| crystal | case | functional | remark | result |
|---|---|---|---|---|
| methylated amorphous SiO2 with 2.8 × 10¹⁴ Si-CH3/cm² and 1.4 × 10¹⁴ OH/cm² (SiOCH model) | reaction O-H* + Hf(NMe2)4 → O-Hf(NMe2)3* + HNMe2 (Hf(NMe2)4 = tetrakis(dimethylamido)hafnium) at a full inhibitor layer of acetic acid (bound by AcOH + OH* → C2H3O2* + H2O; 0.7 per nm²), 1.45 nm² slab cell, gas phase at 10 Pa | transition-state theory on rev-vdW-DF2//r2SCAN+rVV10 | not checked against measurements; one patch of a glass that a learned potential made; the slab may have a lower form; with estimated vibrations | Arrhenius activation energy for desorption of the gaseous product at 250 °C 0.51 eV; log10 k_des (k_des in s⁻¹) for the gaseous product at 250 °C 12.8 |
| amorphous Si3N4 surface with 4.3 NH2 nm⁻² and 4.3 NH nm⁻² | reaction NH2* + EtSH → SEt* + NH3 (EtSH = ethanethiol), 1.16 nm² slab cell, gas phase at 10 Pa | transition-state theory on r2SCAN+rVV10 | not checked against measurements; its edge-sharing tetrahedra may be unusually reactive; one patch of a glass that a learned potential made; the slab has a lower form | Arrhenius activation energy for desorption of the gaseous product at 250 °C 0.41 eV; log10(ν_des / s⁻¹) of the gaseous product at 250 °C 14.8; log10 k_des (k_des in s⁻¹) for the gaseous product at 250 °C 10.9 |